Computed values

formula	system	theory	remark	electric quadrupole coupling constant C_Q of the O-17 nucleus [MHz]
a-InGaZnO4 obtained at a quenching rate of 270 K ps⁻¹	O atom (bonded to 1 In, 1 Ga and 1 Zn; 3.27 Å from the defect) at an O vacancy holding two H (charge +2; as one H on metal and a hydroxyl; the missing O was bonded to 2 Ga and 1 Zn; nearest metals Ga at 1.8 Å, Zn at 1.9 Å, Ga at 2.4 Å, In at 2.8 Å and Zn at 3.6 Å)	LAK on r2SCAN geometries	such values missed their lab check; a learned potential made the glass; includes a lasting rearrangement of the glass	4.10